First-principles data

amorphous InGaZnO4, reaction Zn-O + NH3 → Zn-NH2 + H-O of one molecule with one Zn-O bond, at one 2.01 Å bond picked as typical, with the attacked Zn bonded to 4 O, and the leaving O to 2 Zn and 2 In at angles of 107°, 118° and 127° to the bond by PBE0-D3(BJ) on r²SCAN+rVV10 geometries (remark: a learned potential made the glass; the molecule falls apart with next to no barrier) -> computed Γ-point band gap of the product supercell 3.33 eV
HfSiO4 in non-crystalline form, reaction Si-O + H2S → Si-SH + H-O of one molecule with one Si-O bond, at one 1.63 Å bond between the attacked Si (bonded to 4 O) and the leaving O (bonded to 1 Si and 1 Hf, bond angle 121°), selected for its low transition state by PBE0-D3(BJ) on r²SCAN+rVV10 geometries (remark: a learned potential made the glass; the highest of 2 saddles) -> computed zone-center band gap of the transition-state supercell 5.76 eV